First-principles data

r2SCAN run on a-In–Ga–Zn–O with cation ratio In:Ga:Zn = 2:1:3, O atom (neighbours Ga at 1.84 Å (which has 4 O), In at 2.11 Å (5 O), In at 2.17 Å (5 O); 2.37 Å from the defect) at an O vacancy holding one H (charge +1; as H on metal; the missing O was bonded to 1 In, 1 Ga and 2 Zn; nearest metals Zn at 1.8 Å, Zn at 1.9 Å, In at 2.2 Å, Ga at 2.3 Å and Zn at 3.4 Å) (remark: not checked against measurements; a learned potential made the glass; without the cell's charged background, about 0.2 eV higher per unit of positive charge; with the core hole its sign may differ) finished: initial-state chemical shift of the O 1s binding energy from its mean in the defect-free film = 0.23 eV, O 1s BE shift (initial state only, same atom, defective minus pristine) = 0.77 eV